[DFT-HSE06] Mo₅Si₃Te₃Se₇S₆ (space group Pm): theoretical least direct gap = 1.77 eV, theoretical band gap with spin-orbit coupling = 1.60 eV